DFT results

orthorhombic Ag3Au3Cu intermetallic (Imm2) / BEEF-vdW (remark: doubtful: it includes the strain energy of another functional's geometry) / ΔH_f: 0.00 eV/atom
orthorhombic MgCdZn3Te5 (magnesium cadmium zinc telluride) (Imm2) / MS0 (remark: doubtful: it includes the strain energy of another functional's geometry) / ΔH_f: -0.54 eV/atom
orthorhombic Al2BiSbO8 (Cmmm) / MACE-MPA-0 (machine-learned potential) / ΔH_f: -2.05 eV/atom
tetragonal RhAl2Cu2 intermetallic (P4/m) / PET-MAD-S 1.6 (machine-learned potential) (remark: doubtful: it relaxed to a cell whose proportions differ from the given one's by over 8%) / ΔH_f: -0.48 eV/atom
tetragonal Fe3CoPt4 intermetallic (P4/mmm) / PET-OMat-S (machine-learned potential) / ΔH_f: -0.20 eV/atom
HfTa3WC5 (I4mm) / DFT-HSE06 (remark: doubtful: it includes the strain energy of another functional's geometry) / ΔH_f: -0.60 eV/atom
monoclinic La4Te2SeS (P2/m) / DFT-HSE06 / ΔH_f: -2.05 eV/atom
trigonal LaPtI (lanthanum platinum iodide) (P-3m1) / vdW-DF-cx / ΔH_f: -1.48 eV/atom
orthorhombic Th2Al2C3 (thorium aluminum carbide) (Pnnm) / DFT-PBEsol / ΔH_f: -0.37 eV/atom
tetragonal Cs2SnCl4Br2 (I4/mmm) / r2SCAN+SOC (remark: doubtful: it includes the strain energy of another functional's geometry) / ΔH_f: -1.72 eV/atom
monoclinic Cs3RbAg2Bi2 intermetallic (Pm) / DFT-r2SCAN / ΔH_f: -0.43 eV/atom
tetragonal MnFe2PtNi2 intermetallic (P4mm) / DFT-r2SCAN (remark: not the ground state; doubtful: it includes the strain energy of another functional's geometry) / ΔH_f: -0.19 eV/atom
orthorhombic V2W3Sn intermetallic (Cmmm) / DFT (LDA) (remark: doubtful: it includes the strain energy of another functional's geometry) / ΔH_f: 0.25 eV/atom
Ti2V3Si4 (P21/c) / DFT (LDA) (remark: doubtful: it includes the strain energy of another functional's geometry) / ΔH_f: -0.75 eV/atom
orthorhombic Cs2ZnSi (cesium zinc silicide) (Cmcm) / vdW-DF3-opt1 (remark: doubtful: it includes the strain energy of another functional's geometry) / ΔH_f: -0.09 eV/atom
orthorhombic TlP5 (thallium phosphide) (Pmc21) / DFT-r2SCAN / ΔH_f: -0.06 eV/atom
monoclinic Ga3PAs2 (Pm) / DFT (LDA) (remark: doubtful: it includes the strain energy of another functional's geometry) / ΔH_f: -0.35 eV/atom
orthorhombic Ru5Ni3Ir3Co intermetallic (Imm2) / DFT-r2SCAN / ΔH_f: 0.08 eV/atom
tetragonal K3OBr (P4/mbm) / DFT (LDA) (remark: doubtful: it includes the strain energy of another functional's geometry) / ΔH_f: -1.56 eV/atom
Hf4Ti3CN6 (R3m) / optB86b-vdW (remark: doubtful: it includes the strain energy of another functional's geometry) / ΔH_f: -1.84 eV/atom
monoclinic K2HgSeTe (P21/m) / DFT-HSE06 / ΔH_f: -0.91 eV/atom
orthorhombic Cs2AcYTe4 (cesium actinium yttrium telluride) (Imm2) / MACE-MPA-0 (machine-learned potential) / ΔH_f: -1.47 eV/atom
hexagonal Ti6BP2 (P-62m) / r2SCAN-L (remark: doubtful: it includes the strain energy of another functional's geometry) / ΔH_f: -0.95 eV/atom
orthorhombic Sc4Sb2PS (Cmmm) / vdW-DF3-opt2 / ΔH_f: -1.32 eV/atom